With derived from G0W0@r2SCAN (with r2SCAN's spin-orbit coupling added), we obtain for chalcopyrite CdSnP2 (I-42d) a calculated mismatch between 1.7 eV and the gap by G0W0 with spin-orbit coupling of 0.53 eV.